Computed values

We ran r2SCAN on NaLuCu$_2$P$_2$ (space group P-3m1) and found that its formation energy from the elements is -0.8 eV per atom.
When NaTbO$_2$ (space group I4$_1$/amd) is calculated with r2SCAN, the O quadrupolar coupling magnitude is 0.376 MHz and the O NQR frequency ν$_{NQR}$ (highest line) is 0.100 MHz.
We ran r2SCAN on La$_3$Rh$_2$In$_3$Ge (space group P-62m) and found that its imaginary part of the interband dielectric function at 0.5 eV is 51, its imaginary part of the interband dielectric function at 0.75 eV is 37, its imaginary part of the interband dielectric function at 1 eV is 32, its imaginary part of the interband dielectric function at 1.25 eV is 29, its imaginary part of the interband dielectric function at 1.5 eV is 25 and its imaginary part of the interband dielectric function at 2 eV is 27.
When Sn-119 Mossbauer data on InSn$_4$Te$_5$ (space group Immm) is calculated with r2SCAN+rVV10, the average Mössbauer isomer shift (IS) referenced to CaSnO$_3$ or SnO$_2$ is 3.44 mm/s.
We ran HSE06 on Cs4SnO4 (space group P21/c) and found that its calculated smallest valence-to-conduction band separation at the same k-point is 4.11 eV, its calculated E$_{gap}$ with SO coupling is 4.11 eV and its calculated SOC-corrected minimum direct gap is 4.11 eV.
We ran r2SCAN+rVV10 on CsAl(NH2)4 (space group P4/n) and found that its electric field gradient V$_{zz}$ at Cs is 5.93 ×10²¹ V/m², its asymmetry parameter of the electric field gradient at Cs is 0.00, its Cs quadrupolar coupling magnitude is 0.492 MHz, its Cs NQR frequency ν$_{NQR}$ (highest line) is 0.105 MHz, its electric field gradient V$_{zz}$ at Al is -0.89 ×10²¹ V/m² and its asymmetry parameter of the electric field gradient at Al is 0.00.
When Rh$_2$Al$_5$ (space group P6$_3$/mmc) is calculated with r2SCAN (remark: metallic, and in good metals electrons carry most of the heat), the κ$_e$ (Wiedemann–Franz, 300 K) is 32 W m-1 K-1, the ratio of bulk to shear moduli (K/G) is 1.67, the longitudinal speed of sound is 6.91 km s⁻¹, the transverse speed of sound is 3.99 km s⁻¹, the average sound velocity is 4.43 km s⁻¹, the θ$_{Debye}$ is 534 K and the lower limit of lattice thermal conductivity is 1.4 W m-1 K-1.
When La$_2$RhAgZn (space group P2$_1$/m) is calculated with r2SCAN, the Bader volume averaged over La sites is 24.7 Å³, the Bader volume averaged over Rh sites is 24.5 Å³, the Bader volume averaged over Ag sites is 29.9 Å³ and the Bader volume averaged over Zn sites is 18.8 Å³.
We ran r2SCAN+rVV10 on vacancy-ordered double perovskite Cs$_2$TeCl$_6$ and found that its energy spacing of the two uppermost valence bands is 0.98 eV.
When Ti$_3$O$_3$N$_2$ (space group Cmc2$_1$) is calculated with r2SCAN, the Bader volume averaged over Ti sites is 7.3 Å³, the Bader volume averaged over O sites is 13.3 Å³ and the Bader volume averaged over N sites is 15.0 Å³.
When V$_5$Ru$_4$Rh (space group P4/mmm) is calculated with r2SCAN, the formation energy from the elements is -0.3 eV per atom.
We ran r2SCAN on Ti$_8$CN$_2$ (space group C2/m) and found that its cell volume per atom is 14 Å3/atom.